Computed values

Q: What does HSE06+D3(BJ) give for Br3 I1 Pt1 (C2/m)?
A: The atomic volume is 27.0 Å^3/atom.

Q: What does BEEF-vdW give for Ru3 Si2 Zr1 (P6/mmm)?
A: The atomic volume is 15.5 Å^3/atom.

Q: What does PBEsol give for Al4 In1 P4 Sb1 (R3m) (remark: doubtful)?
A: The static relative permittivity is 11.8.

Q: What does PBEsol give for Bi1 In3 Te4 (I4/mmm)?
A: The incompressibility is 45 GPa.

Task: estimate the PET-OMAD-S (machine-learned potential) result for Al2 In3 N3 P2 (Cm).
Answer: incompressibility 109 GPa

Task: estimate the HSE06+D3(BJ) result for Al1 Bi1 Br1 S4 Sb1 (Cm) (-2.4% (001) biaxial strain, out-of-plane dimension fixed).
Answer: computed Eg 2.04 eV

Q: What does SevenNet-l3i5 (machine-learned potential) give for B2 Ta1 Ti1 (Amm2)?
A: The E_f is -0.87 eV atom⁻¹.

Q: What does r²SCAN give for Mo1 Si2 Zr1 (Pmc21)?
A: The atomic volume is 15.8 Å^3/atom.